Computed values

amorphous GeO2 network, reaction Ge-O + NH3 → Ge-NH2 + H-O of one molecule with one Ge-O bond, mean from a sample of 3 typical bonds by r2SCAN+rVV10 (remark: this method missed its lab check on reaction energies; a learned potential made the glass; at some sites the attacked bond doesn't fully break; at some sites it includes a lasting rearrangement of the glass) → reaction energy (from the free gas and the empty glass, negative if favourable) 0.02 eV
bond-switching model of amorphous SiO2 at normal density, reaction Si-O + H2 → Si-H + H-O of one molecule with one Si-O bond, lowest value found among bonds of this type by r2SCAN on r2SCAN+rVV10 geometries (remark: the same calculation in r2SCAN+rVV10 missed its lab check on reaction energies; the glass is a bond-switching model) → reaction energy (from the free gas and the empty glass, negative if favourable) 0.31 eV
the reaction CCHCH2CHCCHCHCO* → CHCHCCHCH2CHC* + CO* on Pt(111) by RPBE//rev-vdW-DF2 (remark: not checked against measurements) → reaction energy (each species adsorbed separately) -0.59 eV
SiH3Cl(a) → SiH3(a) + Cl(a) on Si-terminated Mo3Si(110) predosed to a coverage of 17.7 F atoms/nm², 1.35 nm² surface supercell by optB88-vdW//rev-vdW-DF2 (remark: not checked against measurements; the surface itself rearranges; the layer rearranges into a higher form than its reference, and a lower one may exist) → reaction energy (each species adsorbed separately) 2.17 eV